Calculated properties

According to a thermal average over PBEsol's bands (fitted to HSE06's), RbTlS2 (space group I4/mcm) (carriers: electrons) has an electrons' conductivity mass on HSE06's bands of 0.353 mₑ.
At the a thermal average over PBEsol's bands (fitted to HSE06's) level, hexagonal Li2O2 shows an electrons' conductivity mass on HSE06's bands of 0.893 mₑ.
According to a thermal average over PBEsol's bands (fitted to HSE06's), K2LiGaF6 (space group Fm-3m) (carriers: electrons) has an electrons' conductivity mass on HSE06's bands of 0.659 mₑ.
At the a thermal average over PBEsol's bands (fitted to HSE06's, with spin-orbit coupling) level, NaLiTe (space group P4/nmm) (carriers: electrons) shows an electrons' conductivity mass on HSE06's bands of 0.464 mₑ.
According to a thermal average over PBEsol's bands (fitted to HSE06's, with spin-orbit coupling), stibnite Sb2S3 (carriers: electrons) has an electrons' conductivity mass on HSE06's bands of 0.476 mₑ.
At the a thermal average over PBEsol's bands (fitted to HSE06's) level, BeNH (space group P4/nmm) (carriers: electrons) shows an electrons' conductivity mass on HSE06's bands of 0.498 mₑ.
At the a thermal average over PBEsol's bands (fitted to HSE06's) level, CsInO2 (space group R-3m) (carriers: electrons) shows an electrons' conductivity mass on HSE06's bands of 0.311 mₑ.